Computed values

Calculations on the reaction SiH3* → SiH2* + H* (further dissociation; following SiH4 → SiH3* + H*; the grafted Si is bonded to three Rh of the surface) on clean Rh(111) (periodic surface cell, 0.99 nm²) with r2SCAN+rVV10 (remark: a ligand had already left the adsorbed group, unlike in the equation; r2SCAN+rVV10's magnetism here may be an artefact; the starting fragment isn't quite the equation's) yield a Bader partial charge of the reacting rhodium atom at the transition state of -0.30 e, a Bader partial charge of the reacting silicon atom at the transition state of 0.99 e and a Bader partial charge of the reacting hydrogen atom at the transition state of -0.08 e.